Computed values

With r2SCAN, we obtain for ScZrSiP (Cmcm, #63) a shear modulus G of 69 GPa and a Young modulus of 173 GPa.